non-crystalline In–Ga–Zn oxide with [In]:[Ga]:[Zn] = 2:1:1, Zn atom (bonded to 4 O; 3.63 Å from the defect) at interstitial H (charge +1; as a hydroxyl; nearest metals Ga at 2.3 Å, In at 2.4 Å, Ga at 2.5 Å, Ga at 2.8 Å and In at 3.0 Å) by HSE06 on r2SCAN geometries (remark: such values missed their lab check; a learned potential made the glass) → ⁶⁷Zn quadrupolar coupling constant C_Q -36.7 MHz
amorphous In-Zn-O with In:Zn = 1:3, Zn atom (bonded to 4 O; 2.69 Å from the defect) at an O vacancy holding two H (charge 0; as two H on metals; the missing O was bonded to 1 In and 3 Zn; nearest metals Zn at 1.9 Å, Zn at 2.1 Å, Zn at 2.2 Å, In at 2.3 Å and Zn at 3.0 Å) by LAK on r2SCAN geometries (remark: such values missed their lab check; a learned potential made the glass) → ⁶⁷Zn quadrupolar coupling constant C_Q -21.6 MHz
amorphous InGaZnO4, Zn atom (bonded to 4 O at 1.91 to 2.13 Å), defect-free, quenched sample 2 by r2SCAN with semicore states (remark: such values missed their lab check; a learned potential made the glass) → ⁶⁷Zn quadrupolar coupling constant C_Q 34.0 MHz
non-crystalline In–Ga–Zn oxide with [In]:[Ga]:[Zn] = 1:3:6, Zn atom (bonded to 4 O; 3.78 Å from the defect) at interstitial H (charge +1; as a hydroxyl; nearest metals Ga at 2.4 Å, Zn at 2.4 Å, Zn at 2.6 Å, Ga at 3.2 Å and Zn at 3.4 Å) by HSE06 on r2SCAN geometries (remark: such values missed their lab check; a learned potential made the glass) → ⁶⁷Zn quadrupolar coupling constant C_Q 23.0 MHz